Relaxed structures from a DFT study of the reaction O-H* + TiCl4 → O-TiCl3* + HCl (first ligand exchange) on GaN(0001), with OH on three in four of the top Ga atoms and H2O on the rest

They can include metastable forms and reference structures, such as a clean host or a free molecule. Learned potentials proposed many of the starting structures, and made any amorphous part.

A slab (Cl3Ga48H23N48O12Ti), relaxed in r2SCAN+rVV10 with the first 57 atoms held:
135
Lattice="11.0056 0 0 -5.5028 9.5311 0 0 0 30" pbc="T T F"
H 1.828 0.011 6
H -0.904 1.588 6.001
H 1.827 3.166 6.001
H 7.331 3.188 6
H 4.599 4.765 6.001
H 7.33 6.343 6
H 1.828 6.365 6.001
H -0.904 7.942 6.001
H 1.828 9.52 6.001
N 7.339 0.003 7.021
N 4.586 1.588 6.954
N 10.085 1.588 7.021
N 1.836 3.18 7.021
N 7.339 3.174 7.02
N -0.917 4.766 6.954
N 4.582 4.765 7.021
N -3.667 6.357 7.02
N 1.836 6.351 7.021
N -0.921 7.942 7.021
N 4.586 7.942 6.954
N -3.667 9.528 7.02
Ga 3.708 0.068 7.604
Ga 0.917 1.588 7.64
Ga 6.341 1.589 7.604
Ga 3.708 3.109 7.604
Ga -1.795 3.245 7.604
Ga 0.839 4.766 7.604
Ga 6.42 4.765 7.64
Ga -1.795 6.286 7.604
Ga 3.708 6.422 7.604
Ga 0.917 7.942 7.64
Ga 6.342 7.943 7.604
Ga 3.708 9.463 7.604
N 3.668 0 9.56
N 9.171 0 9.56
N 0.917 1.588 9.56
N 6.42 1.588 9.56
N -1.834 3.177 9.56
N 3.668 3.177 9.56
N 0.917 4.766 9.56
N 6.42 4.766 9.56
N -1.834 6.354 9.56
N 3.668 6.354 9.56
N -4.586 7.943 9.56
N 0.917 7.943 9.56
Ga 1.834 0 10.198
Ga 7.337 0 10.198
Ga -0.917 1.588 10.198
Ga 4.586 1.588 10.198
Ga 1.834 3.177 10.198
Ga 7.337 3.177 10.198
Ga -0.917 4.766 10.198
Ga 4.586 4.766 10.198
Ga -3.668 6.354 10.198
Ga 1.834 6.354 10.198
Ga -0.917 7.943 10.198
Ga 4.586 7.943 10.198
N 7.332 0 12.148
N -0.912 1.596 12.131
N 4.587 1.59 12.146
N 1.833 3.176 12.145
N 7.328 3.169 12.143
N -0.914 4.766 12.145
N 4.583 4.773 12.139
N -3.66 6.344 12.137
N -0.905 7.948 12.138
N 4.582 7.949 12.14
N -3.669 9.524 12.128
N 1.826 6.352 12.152
Ga 9.171 0.017 12.779
Ga 0.921 1.576 12.781
Ga 6.413 1.581 12.816
Ga 3.672 3.178 12.782
Ga 9.167 3.178 12.781
Ga 0.912 4.76 12.805
Ga 6.418 4.761 12.777
Ga -1.819 6.364 12.785
Ga 3.663 6.364 12.782
Ga -4.582 7.935 12.768
Ga 0.919 7.945 12.817
Ga -1.837 9.529 12.788
N 9.185 0.031 14.714
N 0.933 1.563 14.707
N 3.674 3.198 14.731
N 9.153 3.179 14.717
N 6.408 4.759 14.718
N -1.81 6.37 14.725
N 3.667 6.377 14.736
N 6.423 7.917 14.704
N -1.844 9.527 14.714
N 6.406 1.577 14.782
N 0.907 4.747 14.778
N 0.927 7.941 14.765
Ga 1.841 3.148 15.32
Ga 4.593 4.785 15.321
Ga -3.652 6.345 15.327
Ga 4.597 7.971 15.293
Ga -0.9 1.613 15.373
Ga 4.557 1.581 15.392
Ga 7.325 3.178 15.362
Ga -0.951 4.765 15.367
Ga 1.831 6.353 15.396
Ga -0.919 7.96 15.412
Ga -3.662 9.506 15.378
Ga 1.859 9.523 15.412
O -0.482 1.863 17.135
O -3.517 6.135 17.129
O 7.783 0.056 17.199
O 4.216 1.674 17.197
O 1.946 2.862 17.221
O 7.303 3.429 17.2
O -1.108 4.844 17.224
O 4.314 4.905 17.201
O 2.16 6.235 17.206
O 4.719 8.246 17.198
O -0.857 8.349 17.192
O -3.946 9.33 17.197
H 2.818 2.338 17.398
H 3.474 5.448 17.421
H 5.612 8.727 17.387
H 1.141 2.316 17.458
H 3.935 8.78 17.486
H 4.299 0.78 17.572
H -0.691 4.075 17.647
H -3.277 8.774 17.62
H 7.364 2.616 17.724
H 9.839 1.97 17.818
H 1.406 6.039 17.774
H -1.051 7.656 17.845
H 1.577 9.243 17.764
H 4.978 4.906 17.941
Ti 8.073 5.057 18.393
Cl 9.04 3.166 19.538
Cl 6.126 4.968 19.618
Cl -1.855 6.595 19.682

A slab (Cl3Ga48H23N48O12Ti), relaxed in r2SCAN+rVV10 with the first 57 atoms held:
135
Lattice="11.0056 0 0 -5.5028 9.5311 0 0 0 30" pbc="T T F"
H 1.828 0.011 6
H -0.904 1.588 6.001
H 1.827 3.166 6.001
H 7.331 3.188 6
H 4.599 4.765 6.001
H 7.33 6.343 6
H 1.828 6.365 6.001
H -0.904 7.942 6.001
H 1.828 9.52 6.001
N 7.339 0.003 7.021
N 4.586 1.588 6.954
N 10.085 1.588 7.021
N 1.836 3.18 7.021
N 7.339 3.174 7.02
N -0.917 4.766 6.954
N 4.582 4.765 7.021
N -3.667 6.357 7.02
N 1.836 6.351 7.021
N -0.921 7.942 7.021
N 4.586 7.942 6.954
N -3.667 9.528 7.02
Ga 3.708 0.068 7.604
Ga 0.917 1.588 7.64
Ga 6.341 1.589 7.604
Ga 3.708 3.109 7.604
Ga -1.795 3.245 7.604
Ga 0.839 4.766 7.604
Ga 6.42 4.765 7.64
Ga -1.795 6.286 7.604
Ga 3.708 6.422 7.604
Ga 0.917 7.942 7.64
Ga 6.342 7.943 7.604
Ga 3.708 9.463 7.604
N 3.668 0 9.56
N 9.171 0 9.56
N 0.917 1.588 9.56
N 6.42 1.588 9.56
N -1.834 3.177 9.56
N 3.668 3.177 9.56
N 0.917 4.766 9.56
N 6.42 4.766 9.56
N -1.834 6.354 9.56
N 3.668 6.354 9.56
N -4.586 7.943 9.56
N 0.917 7.943 9.56
Ga 1.834 0 10.198
Ga 7.337 0 10.198
Ga -0.917 1.588 10.198
Ga 4.586 1.588 10.198
Ga 1.834 3.177 10.198
Ga 7.337 3.177 10.198
Ga -0.917 4.766 10.198
Ga 4.586 4.766 10.198
Ga -3.668 6.354 10.198
Ga 1.834 6.354 10.198
Ga -0.917 7.943 10.198
Ga 4.586 7.943 10.198
N 1.835 -0.001 12.15
N 7.333 0.008 12.133
N -0.916 1.586 12.14
N 4.574 1.577 12.148
N 1.834 3.177 12.145
N 7.34 3.176 12.131
N -0.917 4.765 12.145
N 4.585 4.758 12.129
N -3.662 6.362 12.145
N 1.833 6.366 12.139
N -0.918 7.941 12.148
N 4.592 7.939 12.14
Ga 0.917 1.585 12.782
Ga 6.408 1.594 12.787
Ga -1.834 3.177 12.784
Ga 3.676 3.171 12.791
Ga 0.918 4.775 12.777
Ga 6.422 4.766 12.759
Ga 3.676 6.349 12.773
Ga -1.826 6.352 12.809
Ga -4.587 7.946 12.809
Ga 0.916 7.961 12.788
Ga -1.838 9.52 12.827
Ga 3.663 9.521 12.778
N 0.909 1.598 14.73
N 6.4 1.608 14.719
N 3.674 3.176 14.744
N 9.173 3.172 14.737
N 0.932 4.787 14.726
N 6.42 4.763 14.672
N 3.682 6.338 14.708
N 0.931 7.975 14.724
N 3.665 9.516 14.712
N -1.818 6.336 14.765
N -4.589 7.947 14.769
N -1.844 9.501 14.785
Ga 10.073 1.574 15.298
Ga 1.845 3.187 15.294
Ga 7.321 3.191 15.33
Ga 4.613 4.763 15.345
Ga 7.334 6.334 15.339
Ga 1.853 6.38 15.291
Ga 1.828 0.011 15.414
Ga 7.335 0.038 15.375
Ga 4.584 1.576 15.438
Ga -0.902 4.752 15.408
Ga -0.889 7.924 15.426
Ga 4.579 7.929 15.395
O 7.261 6.116 17.142
O 1.432 0.322 17.203
O 7.543 0.395 17.169
O 10.052 1.314 17.226
O 4.346 1.392 17.208
O 1.686 3.272 17.208
O 7.352 3.401 17.17
O -0.449 4.486 17.173
O 4.851 4.825 17.187
O 1.988 6.603 17.192
O -0.435 7.704 17.194
O 4.183 7.912 17.19
H -0.132 0.776 17.448
H 0.736 3.746 17.38
H 2.828 7.186 17.367
H 9.233 0.805 17.476
H 1.136 7.044 17.471
H 1.742 2.375 17.592
H 7.315 2.549 17.634
H 6.759 0.218 17.706
H 4.182 4.38 17.724
H 4.784 1.998 17.83
H -1.12 7.384 17.792
H 4.807 7.47 17.794
H -1.13 4.497 17.872
H -3.581 9.344 17.858
Ti 6.658 5.005 18.389
Cl 5.595 3.173 19.521
Cl -2.415 4.862 19.611
Cl 5.626 6.584 19.675

A slab (Cl4Ga48H24N48O12Ti), relaxed in r2SCAN+rVV10 with the first 57 atoms held:
137
Lattice="11.0056 0 0 -5.5028 9.5311 0 0 0 30" pbc="T T F"
H 1.828 0.011 6
H -0.904 1.588 6.001
H 1.827 3.166 6.001
H 7.331 3.188 6
H 4.599 4.765 6.001
H 7.33 6.343 6
H 1.828 6.365 6.001
H -0.904 7.942 6.001
H 1.828 9.52 6.001
N 7.339 0.003 7.021
N 4.586 1.588 6.954
N 10.085 1.588 7.021
N 1.836 3.18 7.021
N 7.339 3.174 7.02
N -0.917 4.766 6.954
N 4.582 4.765 7.021
N -3.667 6.357 7.02
N 1.836 6.351 7.021
N -0.921 7.942 7.021
N 4.586 7.943 6.954
N -3.667 9.528 7.02
Ga 3.708 0.068 7.604
Ga 0.917 1.588 7.64
Ga 6.341 1.589 7.604
Ga 3.708 3.109 7.604
Ga -1.795 3.245 7.604
Ga 0.839 4.766 7.604
Ga 6.42 4.765 7.64
Ga -1.795 6.286 7.604
Ga 3.708 6.422 7.604
Ga 0.917 7.943 7.64
Ga 6.342 7.943 7.604
Ga 3.708 9.463 7.604
N 3.668 0 9.56
N 9.171 0 9.56
N 0.917 1.589 9.56
N 6.42 1.589 9.56
N -1.834 3.177 9.56
N 3.668 3.177 9.56
N 0.917 4.766 9.56
N 6.42 4.766 9.56
N -1.834 6.354 9.56
N 3.668 6.354 9.56
N -4.586 7.943 9.56
N 0.917 7.943 9.56
Ga 1.834 0 10.198
Ga 7.337 0 10.198
Ga -0.917 1.589 10.198
Ga 4.586 1.589 10.198
Ga 1.834 3.177 10.198
Ga 7.337 3.177 10.198
Ga -0.917 4.766 10.198
Ga 4.586 4.766 10.198
Ga -3.669 6.354 10.198
Ga 1.834 6.354 10.198
Ga -0.917 7.943 10.198
Ga 4.586 7.943 10.198
N -0.913 1.6 12.123
N 1.829 3.18 12.137
N 7.329 3.161 12.134
N -0.921 4.779 12.147
N 4.589 4.768 12.133
N -3.663 6.343 12.137
N 1.826 6.362 12.149
N 4.591 7.951 12.128
N -3.655 9.527 12.142
N 1.825 9.522 12.149
N 4.58 1.58 12.157
N -0.909 7.945 12.156
Ga 9.174 0.015 12.762
Ga 0.916 1.58 12.771
Ga 6.414 1.578 12.812
Ga 3.666 3.179 12.767
Ga 9.165 3.184 12.777
Ga 0.911 4.77 12.792
Ga 6.428 4.752 12.777
Ga -1.835 6.367 12.814
Ga 3.67 6.366 12.759
Ga -4.579 7.934 12.771
Ga 0.913 7.943 12.837
Ga -1.828 9.519 12.828
N 9.194 0.029 14.684
N 0.924 1.577 14.695
N 3.658 3.199 14.713
N 9.153 3.188 14.701
N 6.421 4.737 14.708
N 3.687 6.379 14.692
N -4.577 7.925 14.704
N 6.404 1.566 14.768
N 0.913 4.766 14.751
N -1.844 6.379 14.767
N 0.919 7.938 14.809
N -1.824 9.512 14.806
Ga 1.822 3.166 15.295
Ga 4.595 4.778 15.276
Ga 4.6 7.97 15.279
Ga 7.378 0.007 15.398
Ga -0.909 1.62 15.358
Ga 4.573 1.606 15.392
Ga 7.336 3.16 15.398
Ga -0.941 4.757 15.36
Ga 1.864 6.347 15.393
Ga 7.318 6.33 15.372
Ga -3.68 9.52 15.365
Ga -0.907 7.935 15.492
O -0.667 1.94 17.149
O 6.931 6.036 17.148
O 2.383 6.177 17.136
O 4.143 1.738 17.178
O 1.88 2.918 17.213
O 7.305 2.937 17.212
O -1.052 5.047 17.166
O 4.596 4.969 17.187
O 4.642 8.269 17.187
O 2.315 9.439 17.173
O -4.073 9.514 17.156
H 2.76 2.415 17.391
H 3.749 5.512 17.388
H 5.446 5.479 17.4
H -0.944 6.63 17.406
O -0.88 7.641 17.4
H 3.802 8.792 17.405
H 5.476 8.816 17.374
H 9.505 2.236 17.542
H 1.1 2.362 17.466
H 7.515 0.66 17.695
H 4.854 2.085 17.73
H 7.422 3.791 17.652
H -0.516 4.474 17.723
H 1.729 6.24 17.845
H -3.666 6.611 17.812
H -3.405 9.165 17.761
Cl 5.726 0.378 19.382
Cl -3.031 7.823 19.527
Ti -0.764 7.951 19.529
Cl 0.528 6.114 19.628
Cl -0.827 8.03 21.75

A slab (Cl4Ga48H24N48O12Ti), relaxed in r2SCAN+rVV10 with the first 57 atoms held:
137
Lattice="11.0056 0 0 -5.5028 9.5311 0 0 0 30" pbc="T T F"
H 1.828 0.011 6
H -0.904 1.588 6.001
H 1.827 3.166 6.001
H 7.331 3.188 6
H 4.599 4.765 6.001
H 7.33 6.343 6
H 1.828 6.365 6.001
H -0.904 7.942 6.001
H 1.828 9.52 6.001
N 7.339 0.003 7.021
N 4.586 1.588 6.954
N 10.085 1.588 7.021
N 1.836 3.18 7.021
N 7.339 3.174 7.02
N -0.917 4.766 6.954
N 4.582 4.765 7.021
N -3.667 6.357 7.02
N 1.836 6.351 7.021
N -0.921 7.942 7.021
N 4.586 7.943 6.954
N -3.667 9.528 7.02
Ga 3.708 0.068 7.604
Ga 0.917 1.588 7.64
Ga 6.341 1.589 7.604
Ga 3.708 3.109 7.604
Ga -1.795 3.245 7.604
Ga 0.839 4.766 7.604
Ga 6.42 4.765 7.64
Ga -1.795 6.286 7.604
Ga 3.708 6.422 7.604
Ga 0.917 7.943 7.64
Ga 6.342 7.943 7.604
Ga 3.708 9.463 7.604
N 3.668 0 9.56
N 9.171 0 9.56
N 0.917 1.589 9.56
N 6.42 1.589 9.56
N -1.834 3.177 9.56
N 3.668 3.177 9.56
N 0.917 4.766 9.56
N 6.42 4.766 9.56
N -1.834 6.354 9.56
N 3.668 6.354 9.56
N -4.586 7.943 9.56
N 0.917 7.943 9.56
Ga 1.834 0 10.198
Ga 7.337 0 10.198
Ga -0.917 1.589 10.198
Ga 4.586 1.589 10.198
Ga 1.834 3.177 10.198
Ga 7.337 3.177 10.198
Ga -0.917 4.766 10.198
Ga 4.586 4.766 10.198
Ga -3.669 6.354 10.198
Ga 1.834 6.354 10.198
Ga -0.917 7.943 10.198
Ga 4.586 7.943 10.198
N -0.909 1.6 12.126
N 1.827 3.182 12.141
N 7.328 3.16 12.13
N 4.588 4.77 12.129
N -3.661 6.344 12.132
N 4.59 7.95 12.129
N -3.653 9.528 12.144
N 1.829 9.52 12.147
N 4.577 1.58 12.156
N -0.922 4.774 12.15
N 1.821 6.36 12.153
N -0.907 7.95 12.157
Ga 9.177 0.017 12.76
Ga 0.92 1.58 12.777
Ga 6.413 1.576 12.803
Ga 3.668 3.182 12.768
Ga 9.16 3.179 12.779
Ga 0.908 4.768 12.803
Ga 6.428 4.753 12.769
Ga -1.833 6.369 12.806
Ga 3.666 6.364 12.757
Ga -4.576 7.934 12.765
Ga 0.914 7.944 12.84
Ga -1.828 9.521 12.837
N 9.202 0.029 14.688
N 0.931 1.576 14.707
N 6.406 1.555 14.748
N 3.664 3.207 14.711
N 9.142 3.173 14.707
N 6.424 4.737 14.691
N 3.678 6.376 14.691
N -4.575 7.922 14.695
N 0.902 4.761 14.773
N -1.84 6.384 14.75
N 0.924 7.941 14.818
N -1.826 9.516 14.824
Ga 1.833 3.165 15.307
Ga 4.605 4.784 15.279
Ga 4.603 7.961 15.259
Ga 7.389 0.007 15.385
Ga -0.904 1.619 15.36
Ga 4.582 1.611 15.39
Ga 7.319 3.162 15.398
Ga -0.966 4.754 15.355
Ga 1.861 6.343 15.406
Ga 7.324 6.331 15.361
Ga -3.686 9.511 15.383
Ga -0.908 7.929 15.495
O 7.948 0.109 17.15
O -0.635 1.973 17.146
O -1.237 5.013 17.144
O 4.236 1.824 17.19
O 1.958 2.896 17.211
O 7.027 3.158 17.199
O 4.645 5.044 17.181
O 2.365 6.241 17.161
O 6.948 6.236 17.159
O 4.694 8.228 17.168
O -4.045 9.453 17.191
H 5.562 8.757 17.342
H 2.879 2.424 17.37
H 5.516 5.548 17.37
H 3.819 5.586 17.402
H -0.982 6.62 17.411
O -0.835 7.613 17.392
H 3.875 8.757 17.396
H 1.211 2.321 17.498
H 4.938 2.346 17.609
H 7.399 2.358 17.59
H 7.579 5.642 17.593
H 9.692 1.588 17.711
H -0.993 4.257 17.691
H -3.454 8.885 17.707
H 1.68 6.105 17.831
H 1.764 9.467 17.818
Cl 5.793 0.286 19.29
Cl 0.402 5.93 19.612
Cl -2.949 7.757 19.619
Ti -0.739 7.86 19.574
Cl -0.609 8.045 21.779

A slab (Cl4Ga48H24N48O12Ti), relaxed in r2SCAN+rVV10 with the first 57 atoms held:
137
Lattice="11.0056 0 0 -5.5028 9.5311 0 0 0 30" pbc="T T F"
H 1.828 0.011 6
H -0.904 1.588 6.001
H 1.827 3.166 6.001
H 7.331 3.188 6
H 4.599 4.765 6.001
H 7.33 6.343 6
H 1.828 6.365 6.001
H -0.904 7.942 6.001
H 1.828 9.52 6.001
N 7.339 0.003 7.021
N 4.586 1.588 6.954
N 10.085 1.588 7.021
N 1.836 3.18 7.021
N 7.339 3.174 7.02
N -0.917 4.766 6.954
N 4.582 4.765 7.021
N -3.667 6.357 7.02
N 1.836 6.351 7.021
N -0.921 7.942 7.021
N 4.586 7.943 6.954
N -3.667 9.528 7.02
Ga 3.708 0.068 7.604
Ga 0.917 1.588 7.64
Ga 6.341 1.589 7.604
Ga 3.708 3.109 7.604
Ga -1.795 3.245 7.604
Ga 0.839 4.766 7.604
Ga 6.42 4.765 7.64
Ga -1.795 6.286 7.604
Ga 3.708 6.422 7.604
Ga 0.917 7.943 7.64
Ga 6.342 7.943 7.604
Ga 3.708 9.463 7.604
N 3.668 0 9.56
N 9.171 0 9.56
N 0.917 1.589 9.56
N 6.42 1.589 9.56
N -1.834 3.177 9.56
N 3.668 3.177 9.56
N 0.917 4.766 9.56
N 6.42 4.766 9.56
N -1.834 6.354 9.56
N 3.668 6.354 9.56
N -4.586 7.943 9.56
N 0.917 7.943 9.56
Ga 1.834 0 10.198
Ga 7.337 0 10.198
Ga -0.917 1.589 10.198
Ga 4.586 1.589 10.198
Ga 1.834 3.177 10.198
Ga 7.337 3.177 10.198
Ga -0.917 4.766 10.198
Ga 4.586 4.766 10.198
Ga -3.669 6.354 10.198
Ga 1.834 6.354 10.198
Ga -0.917 7.943 10.198
Ga 4.586 7.943 10.198
N -0.913 1.603 12.133
N 1.837 3.172 12.143
N 7.335 3.163 12.143
N -0.916 4.774 12.142
N 4.587 4.77 12.142
N 7.34 6.341 12.134
N 1.828 6.355 12.142
N -0.913 7.942 12.145
N 4.585 7.955 12.136
N -3.668 9.526 12.132
N 1.825 9.526 12.148
N 4.588 1.59 12.152
Ga 9.168 0.021 12.772
Ga 0.918 1.576 12.78
Ga 6.418 1.58 12.819
Ga -1.834 3.191 12.792
Ga 3.672 3.178 12.784
Ga 0.914 4.763 12.788
Ga 6.428 4.753 12.783
Ga -1.836 6.358 12.803
Ga 3.665 6.368 12.765
Ga -4.579 7.932 12.769
Ga 0.914 7.938 12.817
Ga -1.836 9.528 12.791
N 9.18 0.041 14.707
N 0.928 1.569 14.713
N -1.835 3.205 14.728
N 6.423 4.737 14.717
N 0.923 4.751 14.736
N -1.849 6.361 14.747
N 3.676 6.387 14.71
N 6.424 7.919 14.702
N -1.847 9.528 14.725
N 6.411 1.564 14.786
N 3.673 3.198 14.752
N 0.917 7.921 14.768
Ga 1.827 3.161 15.304
Ga 4.6 4.793 15.284
Ga 4.598 7.981 15.267
Ga -0.905 1.627 15.364
Ga 4.564 1.577 15.386
Ga 7.351 3.161 15.402
Ga -0.92 4.78 15.399
Ga 1.848 6.335 15.391
Ga 7.325 6.337 15.381
Ga -0.934 7.947 15.401
Ga -3.673 9.508 15.374
Ga 1.856 9.506 15.402
O 4.246 1.66 17.208
O -0.642 1.851 17.167
O 1.923 2.852 17.227
O 7.526 3.199 17.228
O -0.758 5.114 17.196
O 4.619 5.07 17.199
O 2.199 6.109 17.187
O 6.973 6.266 17.199
O -1.011 8.171 17.219
O 4.658 8.235 17.189
O -3.965 9.391 17.196
O 2.248 9.367 17.199
H 2.771 2.309 17.396
H 3.757 5.538 17.43
H 5.446 5.622 17.398
H 3.824 8.745 17.422
H 5.507 8.756 17.389
H 1.12 2.333 17.488
H 4.297 0.767 17.586
H 9.521 2.023 17.612
H 6.777 2.756 17.647
H 7.507 5.563 17.598
H 1.444 5.683 17.619
H -3.341 8.753 17.573
H -0.957 4.338 17.731
H -0.969 7.306 17.652
H 1.568 8.887 17.686
Cl 5.583 3.189 19.989
Cl 8.762 1.565 20.145
Cl -2.417 5.146 20.103
Ti 7.614 3.309 20.754
Cl 7.517 3.333 22.922

A slab (Cl4Ga48H24N48O12Ti), relaxed in r2SCAN+rVV10 with the first 57 atoms held:
137
Lattice="11.0056 0 0 -5.5028 9.5311 0 0 0 30" pbc="T T F"
H 1.828 0.011 6
H -0.904 1.588 6.001
H 1.827 3.166 6.001
H 7.331 3.188 6
H 4.599 4.765 6.001
H 7.33 6.343 6
H 1.828 6.365 6.001
H -0.904 7.942 6.001
H 1.828 9.52 6.001
N 7.339 0.003 7.021
N 4.586 1.588 6.954
N 10.085 1.588 7.021
N 1.836 3.18 7.021
N 7.339 3.174 7.02
N -0.917 4.766 6.954
N 4.582 4.765 7.021
N -3.667 6.357 7.02
N 1.836 6.351 7.021
N -0.921 7.942 7.021
N 4.586 7.942 6.954
N -3.667 9.528 7.02
Ga 3.708 0.068 7.604
Ga 0.917 1.588 7.64
Ga 6.341 1.589 7.604
Ga 3.708 3.109 7.604
Ga -1.795 3.245 7.604
Ga 0.839 4.766 7.604
Ga 6.42 4.765 7.64
Ga -1.795 6.286 7.604
Ga 3.708 6.422 7.604
Ga 0.917 7.942 7.64
Ga 6.342 7.943 7.604
Ga 3.708 9.463 7.604
N 3.668 0 9.56
N 9.171 0 9.56
N 0.917 1.588 9.56
N 6.42 1.588 9.56
N -1.834 3.177 9.56
N 3.668 3.177 9.56
N 0.917 4.766 9.56
N 6.42 4.766 9.56
N -1.834 6.354 9.56
N 3.668 6.354 9.56
N -4.586 7.943 9.56
N 0.917 7.943 9.56
Ga 1.834 0 10.198
Ga 7.337 0 10.198
Ga -0.917 1.588 10.198
Ga 4.586 1.588 10.198
Ga 1.834 3.177 10.198
Ga 7.337 3.177 10.198
Ga -0.917 4.766 10.198
Ga 4.586 4.766 10.198
Ga -3.668 6.354 10.198
Ga 1.834 6.354 10.198
Ga -0.917 7.943 10.198
Ga 4.586 7.943 10.198
N -0.913 1.601 12.131
N 1.836 3.173 12.144
N 7.336 3.162 12.144
N -0.917 4.774 12.141
N 4.586 4.768 12.143
N 7.339 6.341 12.132
N 1.828 6.356 12.141
N -0.912 7.942 12.145
N 4.584 7.955 12.134
N -3.666 9.525 12.13
N 4.59 1.591 12.155
N 1.823 9.529 12.151
Ga 9.167 0.021 12.771
Ga 0.918 1.576 12.777
Ga 6.417 1.583 12.829
Ga -1.831 3.19 12.791
Ga 3.671 3.177 12.788
Ga 0.913 4.764 12.788
Ga 6.428 4.753 12.781
Ga -1.837 6.358 12.802
Ga 3.664 6.368 12.763
Ga -4.58 7.931 12.765
Ga 0.914 7.938 12.818
Ga -1.835 9.529 12.792
N 9.178 0.039 14.705
N 0.93 1.566 14.707
N -1.828 3.201 14.725
N 6.422 4.735 14.714
N 0.921 4.754 14.734
N -1.852 6.36 14.746
N 3.675 6.388 14.707
N 6.423 7.918 14.696
N -1.843 9.53 14.724
N 6.411 1.573 14.807
N 3.669 3.197 14.759
N 0.918 7.921 14.771
Ga 1.821 3.162 15.305
Ga 4.598 4.794 15.28
Ga 4.597 7.98 15.265
Ga -0.901 1.621 15.361
Ga 4.557 1.58 15.406
Ga 7.359 3.168 15.402
Ga -0.916 4.78 15.402
Ga 1.849 6.334 15.393
Ga 7.32 6.339 15.379
Ga -0.935 7.945 15.398
Ga -3.671 9.506 15.366
Ga 1.857 9.506 15.405
O 4.203 1.614 17.224
O -0.626 1.797 17.171
O 1.843 2.852 17.224
O 7.648 3.339 17.213
O -0.697 5.079 17.199
O 4.611 5.077 17.19
O 2.196 6.08 17.187
O 6.979 6.236 17.199
O -1.011 8.191 17.214
O 4.664 8.225 17.186
O -3.973 9.363 17.184
O 2.261 9.379 17.198
H 2.648 2.277 17.422
H 0.992 2.373 17.45
H 3.733 5.527 17.417
H 5.421 5.652 17.387
H 3.84 8.745 17.426
H 5.523 8.739 17.38
H 4.244 0.697 17.546
H 7.401 5.421 17.52
H 9.572 2.114 17.596
H 1.452 5.629 17.612
H -3.337 8.741 17.567
H -1.26 4.504 17.729
H -0.953 7.335 17.661
H 1.565 8.946 17.706
H 6.996 2.882 17.758
Cl 6.454 1.515 19.852
Cl 3.093 0.271 20.132
Cl 3.658 3.803 20.06
Ti 4.457 1.878 20.663
Cl 4.636 1.893 22.827

A slab (Cl3Ga48H23N48O12Ti), relaxed in r2SCAN+rVV10 with the first 57 atoms held:
135
Lattice="11.0056 0 0 -5.5028 9.5311 0 0 0 30" pbc="T T F"
H 1.828 0.011 6
H -0.904 1.588 6.001
H 1.827 3.166 6.001
H 7.331 3.188 6
H 4.599 4.765 6.001
H 7.33 6.343 6
H 1.828 6.365 6.001
H -0.904 7.942 6.001
H 1.828 9.52 6.001
N 7.339 0.003 7.021
N 4.586 1.588 6.954
N 10.085 1.588 7.021
N 1.836 3.18 7.021
N 7.339 3.174 7.02
N -0.917 4.766 6.954
N 4.582 4.765 7.021
N -3.667 6.357 7.02
N 1.836 6.351 7.021
N -0.921 7.942 7.021
N 4.586 7.943 6.954
N -3.667 9.528 7.02
Ga 3.708 0.068 7.604
Ga 0.917 1.588 7.64
Ga 6.341 1.589 7.604
Ga 3.708 3.109 7.604
Ga -1.795 3.245 7.604
Ga 0.839 4.766 7.604
Ga 6.42 4.765 7.64
Ga -1.795 6.286 7.604
Ga 3.708 6.422 7.604
Ga 0.917 7.943 7.64
Ga 6.342 7.943 7.604
Ga 3.708 9.463 7.604
N 3.668 0 9.56
N 9.171 0 9.56
N 0.917 1.589 9.56
N 6.42 1.589 9.56
N -1.834 3.177 9.56
N 3.668 3.177 9.56
N 0.917 4.766 9.56
N 6.42 4.766 9.56
N -1.834 6.354 9.56
N 3.668 6.354 9.56
N -4.586 7.943 9.56
N 0.917 7.943 9.56
Ga 1.834 0 10.198
Ga 7.337 0 10.198
Ga -0.917 1.589 10.198
Ga 4.586 1.589 10.198
Ga 1.834 3.177 10.198
Ga 7.337 3.177 10.198
Ga -0.917 4.766 10.198
Ga 4.586 4.766 10.198
Ga -3.669 6.354 10.198
Ga 1.834 6.354 10.198
Ga -0.917 7.943 10.198
Ga 4.586 7.943 10.198
N 1.824 0.002 12.137
N 7.336 0.001 12.126
N -0.906 1.598 12.135
N 7.331 3.179 12.14
N -0.91 4.774 12.138
N 7.339 6.343 12.138
N 1.835 6.351 12.146
N -0.921 7.947 12.134
N 4.58 7.929 12.141
N 4.585 1.588 12.151
N 1.838 3.178 12.152
N 4.588 4.764 12.155
Ga 9.173 0.002 12.747
Ga 0.926 1.59 12.794
Ga 6.427 1.583 12.787
Ga -1.836 3.194 12.768
Ga 3.672 3.178 12.803
Ga 0.913 4.768 12.808
Ga 6.422 4.765 12.815
Ga 3.663 6.344 12.814
Ga -1.832 6.356 12.793
Ga 0.915 7.946 12.777
Ga 6.421 7.931 12.776
Ga -1.848 9.528 12.783
N 3.632 0.001 14.726
N 9.186 0.014 14.673
N 6.43 1.57 14.739
N -1.833 3.194 14.698
N -1.823 6.363 14.728
N 6.414 7.923 14.704
N 0.913 7.959 14.693
N 0.926 1.595 14.757
N 3.672 3.167 14.767
N 0.916 4.763 14.762
N 6.433 4.758 14.761
N 3.661 6.343 14.788
Ga -0.919 1.606 15.251
Ga 4.589 1.569 15.312
Ga -0.917 7.95 15.337
Ga 4.591 7.951 15.288
Ga 1.838 3.188 15.375
Ga 7.348 3.166 15.362
Ga -0.925 4.774 15.418
Ga 4.606 4.75 15.446
Ga -3.651 6.36 15.401
Ga 1.802 6.375 15.391
Ga -3.697 9.509 15.399
Ga 1.86 9.51 15.375
O 4.831 1.182 17.169
O 9.835 1.63 17.162
O 7.693 2.939 17.184
O 4.591 4.455 17.241
O -1.024 4.803 17.236
O -3.726 6.541 17.212
O 1.466 6.716 17.154
O 4.575 8.24 17.193
O -0.918 8.278 17.172
O 2.216 9.302 17.174
O -4.027 9.469 17.212
H 4.749 0.098 17.316
H 8.926 2.112 17.336
O 1.839 3.165 17.25
H 1.823 8.442 17.431
H 3.72 8.784 17.355
H 5.396 8.774 17.407
H -1.774 4.279 17.549
H -2.916 6.198 17.613
H -0.264 7.691 17.591
H -3.619 8.66 17.567
H 6.94 2.594 17.679
H 5.181 5.059 17.711
H -0.498 2.001 17.762
H 1.784 6.09 17.817
H 4.327 1.642 17.865
Ti 1.968 3.266 18.957
Cl 3.553 1.956 19.81
Cl 0.071 2.531 19.846
Cl 2.315 5.286 19.797
